DFT-LDA gives an ultrathin sheet of Hf2 S6 Zr1 a calculated band gap of 1.03 eV.